Simulation summary

ordered ScTe₀.₅S₀.₅ (R3m)
functional: r2SCAN meta-GGA
visible light transmittance of a film 10 nm thick: 44 %
localized surface plasmon resonance quality factor −ε_1/ε_2 at 633 nm: 0.00
reflectance (633 nm): 44 %
reflectivity difference ΔR between polarisations at λ = 633 nm: 9 points
mean imaginary relative permittivity ε″ due to interband transitions in the 800–2500 nm range: 32.3
average C_abs/V of a small sphere in water (λ = 700–1350 nm): 7.9 μm² per μm³

Al₂OSc₄ (I4/mmm)
functional: r2SCAN meta-GGA
visible light transmittance of a film 10 nm thick: 31 %
localized surface plasmon resonance quality factor −ε_1/ε_2 at 633 nm: 0.05
reflectance (633 nm): 52 %
reflectivity difference ΔR between polarisations at λ = 633 nm: 0 points
mean imaginary relative permittivity ε″ due to interband transitions in the 800–2500 nm range: 35.2
average C_abs/V of a small sphere in water (λ = 700–1350 nm): 5.6 μm² per μm³

BaSb₂Sn (P2₁/m)
functional: r²SCAN+rVV10
visible light transmittance of a film 10 nm thick: 18 %
localized surface plasmon resonance quality factor −ε_1/ε_2 at 1550 nm: 0.00
reflectance (1550 nm): 48 %
reflectivity difference ΔR between polarisations at λ = 1550 nm: 25 points

WC-type TeZr
functional: r2SCAN meta-GGA
visible light transmittance of a film 10 nm thick: 31 %
localized surface plasmon resonance quality factor −ε_1/ε_2 at 532 nm: 0.00
reflectance (532 nm): 43 %
reflectivity difference ΔR between polarisations at λ = 532 nm: 8 points

S₅Ti (Cmcm)
functional: r²SCAN+D4
visible light transmittance of a film 10 nm thick: 35 %
width of the photon-energy range with indefinite permittivity: 0.00 eV
C*: 5
color coordinate L*: 69
color coordinate a*: -5
yellowness (b*): 1

BaBi2O5 (Cmcm)
functional: r2SCAN meta-GGA
visible light transmittance of a film 10 nm thick: 87 %
localized surface plasmon resonance quality factor −ε_1/ε_2 at 633 nm: 0.00
reflectance (633 nm): 31 %
reflectivity difference ΔR between polarisations at λ = 633 nm: 57 points
mean imaginary relative permittivity ε″ due to interband transitions in the 800–2500 nm range: 10.3
average C_abs/V of a small sphere in water (λ = 700–1350 nm): 6.3 μm² per μm³